First-principles data

Ir₄Pt₅ (space group I4/mmm) / DFT-r2SCAN / average volume per atom 14.9 Å^3/atom